Calculated properties

Ga2Al2PAs3 (#1), neutral Ga-on-As antisite defect (Ga_As) (site 3 of 3), simulation box of 32 atoms / GGA-PBE (remark: doubtful: the moment doesn't fit the electron count, so bands are partly filled on this k-mesh) / net magnetic moment of the simulation cell (spin only) 1.7 μ_B / largest on-site spin moment 0.265 μ_B